| Formula | System | Functional | Remark | Result |
|---|---|---|---|---|
| Ta on W's site beside O on Se's site in free-standing monolayer 2H-WSe2 | - | HSE06 | such sites, shapes and spins missed their lab check | total spin magnetisation (q = +1) 0.0 μ_B; nearest-neighbor distance of the Ta atom (to O) in the +1 charge state 2.00 Å; Bader charge of Ta for the defect in charge state +1 1.85 e; nearest-neighbor distance of the O atom (to Ta) in the +1 charge state 2.00 Å; Bader charge of O for the defect in charge state +1 -1.20 e; total spin magnetisation (q = 0) 1 μ_B |
| an O vacancy with added 2 H near the interface of amorphous HfO2 on amorphous InGa3Zn2O8 | 1.4 Å into the amorphous InGa3Zn2O8 from interface 1 | HSE06 | one site in one model; the passivant doesn't stay bonded at the defect | net spin magnetic moment in charge state +4 0.00 μ_B |